Simulation summary

| compound | system | method | remark | shortest As–P bond length, q = +3 [Å] | shortest As–P bond length, q = +1 [Å] |
|---|---|---|---|---|---|
| GaP | arsenic at an interstitial site | HSE | the guest may have taken a host atom's site | 2.40 | 2.41 |